Calculated properties

- ZrNiGe in P63mc: DFT-PBE density 7.64 g/cm3, energy above the convex hull of competing phases 11 meV atom⁻¹, crystal binding energy relative to isolated atoms 5.68 eV/atom, total density of states (TDOS) at E_F 0.25 per eV per atom
- Gd6Hg2N in P4/mmm: DFT-r2SCAN enthalpy of formation -0.61 eV/atom
- CsI4 in I4/mmm: r2SCAN+rVV10 calculated band gap 0.99 eV
- BaZnF4 in I41/a: DFT-HSE06 magnetic moment 0.00 Bohr magnetons per atom